- the reaction MoH(CO)3* → MoH(CO)2* + CO* on Mo(110): r2SCAN+rVV10//rev-vdW-DF2 (remark: this method puts whole depositions too far uphill) energy of reaction with all species adsorbed separately -0.21 eV
- the gas-phase reaction IF5 → IF4 + F: a collision-limit estimate on ωB97M(2)//PBE0-D3(BJ) (remark: not checked against measurements) log10 of the upper limit to the high-pressure-limit rate constant (s⁻¹) at 200 °C -23.7, log10 of the upper limit to the high-pressure-limit rate constant (s⁻¹) at 300 °C -16.4, log10 of the upper limit to the high-pressure-limit rate constant (s⁻¹) at 400 °C -11.3
- Zr(NEtMe)4 adsorbed on bare AlN(10-10), molecular adsorption, coverage 0.59 nm⁻²: r2SCAN+rVV10 (remark: partly dissociated, with a bond stretched by over 18%) d_min(Zr_ads-N_surf) 2.22 Å, d_min(N_ads-Al_surf) 1.93 Å, largest change in Zr-N bond length on adsorption 0.476 Å, largest change in C-N bond length on adsorption 0.050 Å, largest change in C-H bond length on adsorption 0.024 Å
- non-crystalline Si3N4 with surface concentrations [NH2] = 4.3 nm⁻² and [NH] = 4.3 nm⁻², etch step (*N)3Si(NH2) + HF(g) → (*N)2SiF(NH2) + *NH (HF breaking the Si-N back bond), reaction site: Si, initial bonds to N: 1.72, 1.75, 1.77 and 1.77 Å, bond broken: 1.77 Å, cell area: 1.16 nm²: r2SCAN+rVV10 (remark: one patch of a glass that a learned potential made; one site of one small amorphous model; the surface is metastable, as it has a lower form) pre-reaction highest occupied energy level of the slab with respect to vacuum -4.52 eV, vacuum-aligned LUMO level of the starting slab -0.78 eV
- water attack on the SiN_x model cluster Si(OH)3-NH2 in the aqueous phase with rupture of the Si–N bond, associative mechanism, in pure water, 2 extra water molecules treated explicitly: ωB97M-V/SMD//B3LYP-D4 (remark: this method missed its lab check; ωB97M-V's Si-N barriers are far below those from measured etch rates) activation free energy at 25 °C (largest rise from the reactants or any earlier minimum) 60.3 kJ/mol, log10(k_Eyring/s⁻¹) per bond at 25 °C in pure water 2.2
- diamond cubic Si (Fd-3m), S on Si's site next to interstitial C, charge +1, spin 1/2, about Cs symmetry, nucleus: Si with 4 Si at 2.34 to 2.36 Å, 3.37 Å from the atom with the most spin, mean of 2 alike: PBEsol on HSE06 geometries (remark: another electronic state than HSE06's) Voronoi spin population of the atom 0.016 electrons
- interstitial nitrogen in a monoclinic HfO2(001) stack between TaC(001) electrodes, d = 2.0 Å from the electrode's outermost plane, interface 1, 7.5×10¹³ cm^-2: r²SCAN (remark: one site in one model; the defect moves or rebonds away from this site) Bader electrons gained by the electrode from the defect -1.25, shortest bond distance from the N atom, to a neighboring Ta 1.97 Å, charge state of the N atom by Bader charge partitioning -1.63 e
- clean Au(111) single-crystal surface, ordered monolayer of the phosphonic acid C12H27O3P (R-PO(OH)2 → RPO3H* + ½ H2, R = dodecyl), 4.58 × 10¹⁴ molecules/cm², 1 per cell: rev-vdW-DF2 (remark: without the herringbone reconstruction) number of gauche dihedrals in the tail chains 0 per cell, average number of molecule–surface bonds 2 per molecule, average adsorbate–substrate bond length d(O–Au) 2.27 Å
- monoclinic hafnium(IV) oxide, molybdenum interstitial, M_tot = 1 μ_B at q = +3, M_tot = 2 μ_B at q = +2, metastable state at q = +3: r²SCAN configuration-coordinate difference ΔQ between the q = +3 and q = +2 equilibrium geometries 1.92 amu^½ Å, maximum displacement of any atom between the q = +3 and q = +2 geometries 0.10 Å
- gas-phase reaction CH3CH(CH3)NC(CH3)NC(CH3)CH3 → CH3C(CH3)NC(CH3)NH + CH3CHCH2: ωB97M(2)//PBE0-D3(BJ) (remark: not checked against measurements) reaction enthalpy at 298 K 85.6 kJ/mol
- gaseous ZnMe(NEtMe), name: (ethylmethylamido)(methyl)zinc: ωB97X-D3(BJ) center–ligand internuclear distance R(Zn–C) 1.931 Å, interatomic distance d(Zn-N) 1.820 Å, C-Zn-N bond angle 179 deg
- HfRhSn (P-62c), geometry optimized at the r²SCAN level: HSE ⟨v_F⟩ 3.19 ×10⁵ m/s
- monoclinic β-Ga2O3 (C2/m) with 4.17% of the Ga atoms replaced by Si (1.6×10²¹ cm⁻³), periodic array of neutral dopants, site beside 4 O, at the undoped r2SCAN lattice, site symmetry m: r²SCAN (remark: not checked against measurements) Δ(E_F − E_CBM) on switching on spin-orbit coupling for the pristine host in the rigid-band approximation (RBA) at the same n-type carrier density 0.000 eV
- [Hg(C6H5N3)(OH)(H2O)2]⁺ cation in water, distorted seesaw, singlet, ligand bound by 1 ring N, protonated at ring N; ligand, in any protonation state: benzotriazole: ωB97M-V/SMD//B3LYP-D4 with no outer waters intrinsic atomic orbital (IAO) charge of the Hg atom 1.37 e, intrinsic atomic orbital charge on the benzotriazole ligand 0.26 e, ⟨q_IAO⟩ of the H₂O ligands 0.01 e, OH ligand charge (IAO) -0.64 e, highest IAO charge on any H atom 0.421 e
- diamond (carbon), hydrogen–hydrogen defect pair (H(i)–H(i)), charge 0, C3v symmetry, local vibrational mode: the 2nd highest of 3, shared by the defect's H and H: HSE06 at r2SCAN's lattice harmonic vibrational frequency 3715 cm⁻¹
- pristine RuAl(110), surface Ru atom (bonded to 6 Al and 4 Ru, and to C of the adsorbate; 0.1 Å above the adsorbate-free surface's top heavy atom; one of 2 alike) beside reacted Co(CO)3(NO) (split into C2CoNO3 (on Al and Ru) and CO (on Ru)), at a coverage of 1.00/nm²: PBEsol ΔSCF on r2SCAN+rVV10 geometries (remark: its lab check passed, but had no case like this; other products may be lower) Ru 3d5/2 chemical shift referenced to the substrate's own Ru 3d5/2 line 0.36 eV
- the aqueous equilibrium [Co(H2O)6]³⁺ + NH3 ⇌ [Co(NH3)(H2O)5]³⁺ + H2O: ωB97M-V/C-PCM//B3LYP-D4 with no outer waters (remark: the same calculation in ωB97M-V/SMD missed its lab check) log10 of the association constant at 25 °C 13.9
- the reaction CH3NH* → CH3N* + H* on Co/Si-terminated CoSi(100): r2SCAN+rVV10//rev-vdW-DF2 (remark: not checked against measurements; the slab's lower magnetic state isn't used) energy of reaction with all species adsorbed separately 0.56 eV
- Ru substituting for Ir at the Σ5 (310)[001] symmetric tilt grain boundary in CsCl-type IrAl, substituting for Ir 1.3 Å from the boundary plane, one solute atom per 0.85 nm²: r²SCAN (remark: not checked against measurements) solute binding energy relative to a substitutional site in bulk IrAl, negative if bound 0.83 eV
- the gas-phase reaction SiF2 → SiF + F: rev-vdW-DF2//PBE0-D3(BJ) reaction enthalpy at 298 K 655.9 kJ/mol
- alpha-MoSi2 (I4/mmm): rev-vdW-DF2 in VASP E_f -0.47 eV atom⁻¹; vs experiment: formation enthalpy -31.48 kcal/mol (298 K)
- glassy InGaZnO4, Ga atom (bonded to 4 O; 3.33 Å from the defect) at an O vacancy holding two H (charge 0; as two H on metals; the missing O was bonded to 1 Ga and 3 Zn; nearest metals Zn at 1.7 Å, Zn at 1.9 Å, Zn at 2.5 Å, Ga at 3.1 Å and In at 3.4 Å): LAK on r2SCAN geometries (remark: such values missed their lab check; a learned potential made the glass; the sign means little, as η is near 1) C_Q(⁷¹Ga) -8.6 MHz
- clean α-Al2O3(0001) slab, C atom (in C3H5O2; bonded to 2 O and C) of reacted EtCOOH (split into C3H5O2 (on Al) and H (on O)), at a coverage of 0.73/nm²: PBEsol ΔSCF on r2SCAN+rVV10 geometries (remark: other products may be lower; less sure, as electrons probably drifted into a level that the hole pulls down) C 1s XPS binding energy referred to the vacuum level of the surface before adsorption and calibrated to a single measured peak 293.66 eV
- a-SiO2 slab with 4.1 surface OH per nm², MoO2Cl2 adsorbed on a full inhibitor layer of CF3COOH (bound by CF3COOH + OH* → C2O2F3* + H2O; 3.4 per nm²), 1.45 nm² of surface per supercell: optB88-vdW//r2SCAN+rVV10 (remark: not checked against measurements; one patch of a glass that a learned potential made; the slab has a lower form) molecular adsorption energy, E(surface + molecule) − E(surface) − E(molecule) -0.53 eV